Computed values

formula  method  interface energy [J/m²]
AuCu₃/AlN (101̄0) Schottky contact  r²SCAN  2.19
V₃Si/GaSb (001) Schottky contact  r²SCAN  1.33
InBi on ZnO(0001)  r²SCAN  0.89
Er3Si5 on ZnTe(110)  r²SCAN  -0.34
Nb₅Si₃/Si (111) Schottky contact, with Ca segregated at the interface  r²SCAN  0.89
TiSi₂/Si (111) Schottky contact, with Pt segregated at the interface  r²SCAN  0.83
YSb/AlGaAs₂ (110) Schottky contact  r²SCAN  0.60
Hf₂Ga₃/4H-SiC (0001̄) Schottky contact  r²SCAN  1.58